1T-Ta₂CS₂ [P3̄m1, no. 164] was studied in PBEsol with spin–orbit coupling, where its plasma frequency equals 3.9 eV, its rms Fermi velocity equals 0.63 ×10⁶ m/s, its N_↑(E_F) + N_↓(E_F) equals 0.23 per eV per atom, its dimensionless electron–phonon coupling (EPC) strength λ equals 0.49, its transport e-ph coupling strength (λ_tr) equals 0.67 and its phonon energy at which the cumulative transport electron-phonon coupling reaches half its total equals 14 meV. InMgTm [P6̄2m, no. 189] was studied in r2SCAN, where its ħω_p,a equals 1.8 eV and its plasma energy along the c axis equals 2.6 eV. Ti3Al [P63/mmc] was studied in r2SCAN, where its plasma frequency equals 2.2 eV, its rms Fermi velocity equals 0.26 ×10⁶ m/s, its N_↑(E_F) + N_↓(E_F) equals 0.48 per eV per atom, its dimensionless electron–phonon coupling (EPC) strength λ equals 0.22, its transport e-ph coupling strength (λ_tr) equals 0.24 and its phonon energy at which the cumulative transport electron-phonon coupling reaches half its total equals 24 meV. Within r2SCAN, Sc₄GeTe₃ [Cmmm, no. 65] is found to have a plasma frequency of 3.2 eV, an rms Fermi velocity of 0.44 ×10⁶ m/s, an electron–phonon coupling-weighted log-average phonon energy ħω_log of 17 meV, an α²F(ω)/ω-weighted RMS phonon energy of 20 meV, an EPC constant λ × second moment of the phonon energy ⟨ω²⟩ of 110 meV² and a median phonon energy weighted by α²F(ω)/ω of 20 meV. PdBaAs [P6̄m2, no. 187] was studied in r2SCAN, where its ħω_p,a equals 5.2 eV and its plasma energy along the c axis equals 1.2 eV. Within r2SCAN, PtYAs [P6₃/mmc, no. 194] is found to have a plasma frequency of 3.0 eV, an rms Fermi velocity of 0.54 ×10⁶ m/s, an electron–phonon coupling-weighted log-average phonon energy ħω_log of 10 meV, an α²F(ω)/ω-weighted RMS phonon energy of 13 meV, an EPC constant λ × second moment of the phonon energy ⟨ω²⟩ of 57 meV² and a median phonon energy weighted by α²F(ω)/ω of 11 meV. GaPdTb [Pnma, no. 62] was studied in r2SCAN, where its ħω_p,a equals 4.0 eV, its plasma energy ħω_p in the b direction equals 4.1 eV and its plasma energy along the c axis equals 3.1 eV. Within r2SCAN, CaLaCuSi3 [Fmmm] is found to have a ħω_p,a of 3.2 eV, a plasma energy ħω_p in the b direction of 2.3 eV and a plasma energy along the c axis of 3.8 eV.